Simulation summary

According to SevenNet-0 (machine-learned potential), Se_P (site 1 of 4) in AlGa5P6 (Pmm2) (1 out of 12) has an energy of substitution of -0.3 eV.
At the r2SCAN meta-GGA level, Ga3Al2AsNP3 (C2221) shows an energy of mixing ΔE_mix (reference states: Ga3Al2N2P3 and Ga3Al2As2P3, both in space group I-4m2) of -21.09 meV atom⁻¹.
According to r2SCAN meta-GGA, CsNa2RbS2 (P4mm) has an average volume per atom of 29 A^3/atom.
According to r2SCAN meta-GGA, Al_Zr^0 in Al4Ta2Zr (I4/mmm) (28-atom simulation cell, with respect to the elemental phases) has an E_f of 3.2 eV.